DFT results

DFT (r2SCAN) run on half-Heusler ScPtSb (F-43m) finished: relative energy of the PbFCl-type form = 350 meV per atom
DFT (r2SCAN) run on half-Heusler MgPtSb finished: relative energy of the PbFCl-type form = 239 meV per atom